Computed values

[ωB97M-V//r2SCAN+rVV10 with a CCSD(T) cluster correction] Si(111), with one H on each top Si atom, etch step (*Si)SiF3 → *SiF + SiF2(g) (SiF2 leaving), 1.15 nm² cell (remark: not checked against measurements): energy change of the surface reaction up to the adsorbed products, without desorption = 1.98 eV
[RPBE//rev-vdW-DF2] Si2H6* → SiH3SiH2* + H* on Ru(0001) already carrying 11.8 × 10¹⁴ Si adatoms/cm², surface cell area 1.02 nm² (remark: not checked against measurements; the surface itself rearranges; the layer rearranges into a lower form than its reference; the layer has a lower arrangement that the search missed): reaction energy for separately adsorbed reactants and products = -1.44 eV
[optB88-vdW//r2SCAN+rVV10] a-Al2O3 with a surface OH coverage of 7.2 per nm², reaction [C4H9O3P]H* + MoF6 → [C4H9O3P]MoF5* + HF at a full inhibitor layer of butylphosphonic acid (bound by BuPO3H2 + OH* → PC4H10O3* + H2O; 5.4 per nm²), less one molecule per cell,, 1.11 nm² supercell (remark: not checked against measurements; one patch of a glass that a learned potential made; the reference layer relaxed to a lower form; the slab has a lower form): ΔE_rxn (separated reactants → separated products) = -0.66 eV
[RPBE//rev-vdW-DF2] SiCl2SiCl3* → SiCl3* + SiCl2* on Si-terminated PtSi(011) (b < a < c) (remark: not checked against measurements): reaction energy for separately adsorbed reactants and products = -0.35 eV
[r2SCAN+rVV10//rev-vdW-DF2] BF3* dissociation to BF2* + F* at the (111) surface of molybdenum (remark: not checked against measurements): reaction energy for separately adsorbed reactants and products = 0.24 eV
[optB88-vdW//rev-vdW-DF2] reaction Ta(N(CH3)2)3(NH2)* → Ta(HN(CH3)2)(N(CH3)2)2(NH)* on N-terminated ε-TaN(10-11) (remark: this method puts whole depositions too far uphill): reaction energy for separately adsorbed reactants and products = -0.18 eV
[optB88-vdW//rev-vdW-DF2] the reaction Al(C2H5)Br* → AlBr* + C2H5* on Al-terminated Al3Ti(110) (remark: this method puts whole depositions too far uphill): reaction energy for separately adsorbed reactants and products = 0.46 eV
[optB88-vdW//rev-vdW-DF2] surface decomposition of SiClI2* to SiClI* + I* on the Si termination of Mo3Si(110) (remark: not checked against measurements): reaction energy for separately adsorbed reactants and products = 0.10 eV
[RPBE//rev-vdW-DF2] reaction ZrCl* → Zr* + Cl* on Si-terminated ZrSi2(021) (axes c < a < b) (remark: this method puts whole depositions too far uphill): reaction energy for separately adsorbed reactants and products = 0.89 eV
[r2SCAN+rVV10//rev-vdW-DF2] the reaction (MeCp)* → cyclo[C(CH2)CHCHCHCH]* + H* on Rh(111) (remark: not checked against measurements; the slab's lower magnetic state isn't used): reaction energy for separately adsorbed reactants and products = -0.51 eV
[r2SCAN+rVV10] clean TiSi2(001) with the C54 structure, reaction MoCl5 → MoCl3* + Cl* + Cl* (in which further bonds part too), 1.57 nm² supercell (remark: not checked against measurements; other bonds change too; the slab has a lower form): reaction energy with the products still adsorbed, referenced to the separated reactants = -7.87 eV
[optB88-vdW//r2SCAN+rVV10] Cu2O(100) with 5.6 bridging OH per nm² (a model of copper's native oxide), reaction HfCl4 → HfCl3* + Cl* at a full inhibitor layer of aniline (bound by aniline + OH* → C6H6N* + H2O; 4.2 per nm²), less one molecule per cell,, 1.43 nm² cell (remark: not checked against measurements): reaction energy with the products still adsorbed, referenced to the separated reactants = -1.81 eV